We ran DFT (PBEsol) on a Zn_{Pt} center in yttrium platinum bismuthide in R3m (-1.5% equibiaxial strain parallel to (111), Zn doping level 25%) and found that its unit-cell edge length a is 4.631 Å, its unit-cell parameter c is 11.88 Å, its average distance from the dopant site to its 8 nearest neighbors is 2.896 Å and its relative change in mean atomic volume is 2.028 %.